When delta-Al<sub>3</sub>Pd<sub>2</sub> (#164) is calculated with EAM (force field), the volume is 17.7 Å³/atom.
We ran PBE on ordered Si<sub>0.5</sub>Ge<sub>0.5</sub> (#164) (biaxial ε<sub>∥</sub> = +1.5%, (0001) plane) and found that its volume is 22.6 Å³/atom.